Computed values

Si: the Si(001) surface with 3 Ge added, structure 7c0ff1 by PBEsol => total energy change from the initial state -0.96 eV